According to DFT (r2SCAN), an O atom (bonded to 1 In and 2 Ga at 1.85 to 2.11 Å) in amorphous InGaO_x (In/Ga = 2/1) (defect-free, quenched sample 5) (remark: such values missed their lab check; a learned potential made the glass) has a quadrupole coupling C_Q of ¹⁷O of 5.35 MHz and a field-gradient asymmetry η of 0.46.
At the LAK on r²SCAN geometries level, an O atom (neighbours Ga at 1.86 Å (which has 4 O), Ga at 1.91 Å (4 O), Ga at 2.06 Å (5 O); 1.6 Å from the defect) at an O vacancy (charge +2; the missing O was bonded to 2 Ga and 1 Zn; nearest metals Ga at 2.0 Å, Ga at 2.1 Å, Zn at 2.5 Å, Ga at 3.6 Å and Zn at 3.7 Å) in amorphous GaZnO_x (Ga/Zn = 5/1) (remark: such values missed their lab check; a learned potential made the glass) shows a quadrupole coupling C_Q of ¹⁷O of 5.57 MHz and a field-gradient asymmetry η of 0.24.